{"formula": "Mn2Si3O(PO4)6", "sg": "R-3, no. 148", "xc": "r²SCAN+U", "bulk modulus B0 [GPa]": 80}
{"formula": "Ba2RuTaO6", "sg": "Fm-3m", "xc": "r²SCAN", "ρ [g/cm3]": 8.13, "formation energy with respect to competing phases [meV/atom]": 18, "cohesive energy [eV per atom]": 6.28, "DOS(EF) [per eV per atom]": 0.37}
{"formula": "Cs2Zr27Bi18N18", "sg": "P-6m2, no. 187", "xc": "r²SCAN", "formation enthalpy [eV per atom]": -1.17}
{"formula": "ZrO(SeO3)", "sg": "Pnma", "xc": "r²SCAN+rVV10", "total magnetic moment per atom [μB/atom]": 0.00}
{"formula": "barium antimonate (BaSb2O6)", "sg": "P-31m, no. 162", "case": "(2-1-12)-oriented surface", "xc": "r²SCAN", "surface energy σ [J/m2]": 0.95}
{"formula": "TlBa2NbO6", "sg": "Fm-3m, no. 225", "xc": "HSE", "cell volume per atom [Å^3/atom]": 14.8}
{"formula": "TlMoS2", "sg": "P63/mmc, no. 194", "xc": "r²SCAN+rVV10", "formation enthalpy [eV per atom]": -0.70}
{"formula": "HgB4As4S", "sg": "I-4", "case": "(210) surface", "xc": "r²SCAN+rVV10", "ionization potential [eV]": 5.41}
{"formula": "Hf2Te", "sg": "I4/mmm, no. 139", "xc": "r²SCAN", "ρ [g/cm3]": 12.26, "cohesive energy [eV per atom]": 5.37, "DOS(EF) [per eV per atom]": 0.425}
{"formula": "PdAl3", "sg": "Cmcm, no. 63", "xc": "r²SCAN", "total magnetic moment per atom [μB/atom]": 0.00}
{"formula": "Tl2Cd27Be6S35", "sg": "P1, no. 1", "xc": "r²SCANh", "ρ [g/cm3]": 4.72}
{"formula": "AgIn3TeSe4", "sg": "P1, no. 1", "xc": "r²SCAN+rVV10", "total magnetic moment per atom [μB/atom]": 0.00}